Computed values

crystal; functional; result
orthorhombic Sr₂SnS₄ (010) grown on trigonal HfSe₂ (0001); r2SCAN+rVV10 with HSE06 band edges; "valence-band offset (Sr₂SnS₄ minus HfSe₂) 0.0814 eV; conduction-band offset (Sr₂SnS₄ minus HfSe₂) 2.67 eV"
rhombohedral Al₂O₃ (0001) grown on cubic AlAs (111)A; r2SCAN+rVV10 with HSE06 band edges; "valence-band offset (Al₂O₃ minus AlAs) -3.50 eV; conduction-band offset (Al₂O₃ minus AlAs) 2.72 eV"
cubic K₂O (111) grown on tetragonal SrWO₄ (001); r2SCAN+rVV10 with HSE06 band edges; "valence-band offset (K₂O minus SrWO₄) 4.76 eV; conduction-band offset (K₂O minus SrWO₄) 2.02 eV"
Pnma SrCaSn(100) on 4H SiC(11-20); r2SCAN+rVV10 with HSE06 band edges; "valence-band offset (SrCaSn minus SiC) 1.74 eV; conduction-band offset (SrCaSn minus SiC) -0.782 eV"
cubic MgAl₂O₄ (100) grown on tetragonal InGaP₂ (001) [zincblende (100)], fit 3; r2SCAN+rVV10 with HSE06 band edges; "valence-band offset (MgAl₂O₄ minus InGaP₂) -3.28 eV; conduction-band offset (MgAl₂O₄ minus InGaP₂) 2.21 eV"
P63mc InN(10-10) on R-3 La4Ti3O12(10-14); r2SCAN+rVV10 with HSE06 band edges; "valence-band offset (InN minus La₄Ti₃O₁₂) 1.67 eV; conduction-band offset (InN minus La₄Ti₃O₁₂) -2.14 eV"
tetragonal KN₃ (100) grown on tetragonal CuInSe₂ (103); r2SCAN+rVV10 with HSE06 band edges; "valence-band offset (KN₃ minus CuInSe₂) -1.77 eV; conduction-band offset (KN₃ minus CuInSe₂) 3.01 eV"
monoclinic ScAl₃N₄ (010) [wurtzite (11-20)] grown on α-Cr₂O₃ (011̄2); r2SCAN+rVV10 with HSE06 band edges; "valence-band offset (ScAl₃N₄ minus Cr₂O₃) 0.130 eV; conduction-band offset (ScAl₃N₄ minus Cr₂O₃) 0.625 eV"